{"formula": "interstitial Cl in amorphous In-Ga-Zn oxide (In:Ga:Zn = 2:2:1)", "case": "at a site where it rests at charge -1 as a chloride ion, with Cl bonded to Zn at 2.40 Å, In at 2.54 Å, Fermi level at the conduction band minimum, against ½Cl2", "xc": "HISS", "remark": "a learned potential made the glass; not checked against measurements; one site in one model; includes a lasting rearrangement of the glass", "formation energy (charge -1) [eV]": -1.01}
{"formula": "Mo-site Y paired with a neighbouring S vacancy in free-standing ML 2H-MoS2", "xc": "r2SCAN+rVV10", "remark": "not checked against measurements", "binding energy (positive if they attract) (between neutral defects) [eV]": 0.74}